DFT-HSE06 run on Ga vacancy near the interface between HfO2 and GaN(0001), 6.1 Å into the GaN from interface 1 (Ga-face (0001) GaN against HfO2), site bonded to 4 N (remark: one site in one model; not converged with the cell's size; an unsure charge correction; this method missed its lab check) finished: ET,vert(-2→-3) − EV(GaN) = 2.38 eV, reorganisation energy released in charge state -3 after vertical charge transition from -2 = 0.73 eV, ET,vert(-3→-2) − EV(GaN) = 1.07 eV, reorganisation energy released in charge state -2 after vertical charge transition from -3 = 0.57 eV, offset ΔQ of the potential energy minima in the configuration coordinate diagram, -2/-3 = 2.1 amu^½ Å
DFT-HSE06 run on interface-adjacent O interstitial in the Al2SiO5/GaN(0001) heterostructure, 1.3 Å into the GaN from interface 2, the N face, (000-1), of GaN against Al2SiO5, bonded to 4 Ga at charge +2, bonded to 3 Ga at charge -2 (remark: one site in one model; a metastable level; includes a wider rearrangement of the stack; this method missed its lab check; includes rebonding) finished: ET,vert(-1→0) − EV(GaN) = 0.26 eV, reorganisation energy released in charge state 0 after vertical charge transition from -1 = 2.53 eV, offset ΔQ of the potential energy minima in the configuration coordinate diagram, 0/-1 = 8.1 amu^½ Å
DFT-HSE06 run on V_Ga near the SiO2/GaN interface on the polar faces of GaN, 5.9 Å into the GaN from interface 1 (Ga-face (0001) GaN against SiO2), site bonded to 4 N (remark: one site in one model; this method missed its lab check; includes rebonding) finished: ET,vert(0→-1) − EV(GaN) = 1.89 eV, reorganisation energy released in charge state -1 after vertical charge transition from 0 = 0.59 eV, ET,vert(-1→0) − EV(GaN) = 0.71 eV, reorganisation energy released in charge state 0 after vertical charge transition from -1 = 0.60 eV, offset ΔQ of the potential energy minima in the configuration coordinate diagram, 0/-1 = 8.5 amu^½ Å